First-principles data

Q: What does r2SCAN + T-matrix and Boltzmann transport give for Au(In) in GaInZnO4 [R3m] (ordered host, 1×10²⁰ defects per cm³ in charge state +2, excluding free-carrier scattering) (remark: this method missed its lab check on dopants that give free carriers; the defect's scattering is probably a little low; the change in the bonds probably reaches beyond the atoms calculated; the real, disordered material conducts heat much less well)?
A: The mode-averaged phonon-defect scattering rate at 0.5 THz with only the interatomic force constants (IFCs) perturbed is 0.031 ns⁻¹, the mode-averaged phonon-defect scattering rate at 1 THz with only the interatomic force constants (IFCs) perturbed is 0.46 ns⁻¹ and the mode-averaged phonon-defect scattering rate at 1.5 THz with only the interatomic force constants (IFCs) perturbed is 2.5 ns⁻¹.

Q: What does r2SCAN + T-matrix and Boltzmann transport give for Zr on Ga's site in zinc-blende GaAs [F-43m] (neutral, 1 unpaired electron, 1e20 defects/cm³) (remark: this method missed its lab check; leaves out scattering by the defect's spin or reorientation)?
A: The mode-averaged phonon-defect scattering rate at 0.5 THz with only the interatomic force constants (IFCs) perturbed is 90 ns⁻¹, the mode-averaged phonon-defect scattering rate at 1 THz with only the interatomic force constants (IFCs) perturbed is 57 ns⁻¹, the mode-averaged phonon-defect scattering rate at 1.5 THz with only the interatomic force constants (IFCs) perturbed is 54 ns⁻¹, the mode-averaged phonon-defect scattering rate at 2 THz with only the interatomic force constants (IFCs) perturbed is 100 ns⁻¹, the mode-averaged phonon-defect scattering rate at 3 THz with only the interatomic force constants (IFCs) perturbed is 52 ns⁻¹ and the mode-averaged phonon-defect scattering rate at 4 THz with only the interatomic force constants (IFCs) perturbed is 4.8 ns⁻¹.